First-principles data

Q: What does r2SCAN give for Hᵢ in BaPt₃ (I4₁/amd, No. 141)?
A: The H binding energy (one added atom) is 0.14 eV, the volume change on inserting one H atom is 4.1 Å3 and the Δμ_tot of the cell upon incorporation of a single H atom is 0.00 Bohr magnetons.

Q: What does BEEF-vdW give for interstitial H in Al3BO6 (Pnma)?
A: The H binding energy (one added atom) is -3.89 eV, the volume change on inserting one H atom is 3.6 Å3 and the Δμ_tot of the cell upon incorporation of a single H atom is 1 Bohr magnetons.

Task: estimate the PBEsol result for Hᵢ in ZrIr₃B₄ (P6₃/m, No. 176).
Answer: H binding energy (one added atom) -1.36 eV, volume change on inserting one H atom 3.4 Å3 and Δμ_tot of the cell upon incorporation of a single H atom 0.00 Bohr magnetons

Task: estimate the r2SCAN result for Hᵢ in ZrGeSi (Cmcm, No. 63).
Answer: H binding energy (one added atom) -1.01 eV, volume change on inserting one H atom 3.4 Å3 and Δμ_tot of the cell upon incorporation of a single H atom 0.00 Bohr magnetons

Q: What does r2SCAN give for interstitial H in HoMoSiB2 (P21/m) (remark: 4f moments left out)?
A: The H binding energy (one added atom) is -0.21 eV, the volume change on inserting one H atom is 0.6 Å3 and the Δμ_tot of the cell upon incorporation of a single H atom is 0.00 Bohr magnetons.

Task: estimate the r2SCAN result for Hᵢ in Mo₃Ge₄Si₂ (Pnma, No. 62).
Answer: H binding energy (one added atom) -0.80 eV

Task: estimate the r2SCAN result for Hᵢ in ScZrN₂ (R3̄m, No. 166).
Answer: H binding energy (one added atom) -1.46 eV, volume change on inserting one H atom 2.9 Å3 and Δμ_tot of the cell upon incorporation of a single H atom 0.00 Bohr magnetons

Q: What does r2SCAN give for Hᵢ in α-molybdenum monoboride?
A: The H binding energy (one added atom) is -1.25 eV, the volume change on inserting one H atom is 3.2 Å3 and the Δμ_tot of the cell upon incorporation of a single H atom is 0.00 Bohr magnetons.